r²SCAN+rVV10 run on alpha-AlF3 (01-12), 6-fold coordinated site, top Al atom (originally bonded to 6 F) carrying 3 HCOO (the surface has 3 F fewer), 1.92 nm² cell (remark: a state may be metastable) finished: Al Bader charge = 2.64 e, summed ligand Bader charge = -2.55 e, Al atom outward displacement = -0.05 Å, shortest aluminum–surface bond length = 1.78 Å, remaining surface coordination of the Al atom, ligands excluded = 3